First-principles data

Within r2SCAN, a neutral missing zinc atom (site 2 of 6) in CdZn₃O₄ in Pm (32-site supercell, all Δμ = 0 relative to the elemental phases) is found to have an E_form of 5.90 eV.
Within r2SCAN, the (010) surface of GeSi3C3Sn in Amm2 (6.9 Å film) (remark: doubtful) is found to have an average DOS within approximately ±0.2 eV of the Fermi level of 0.400 states/eV per atom.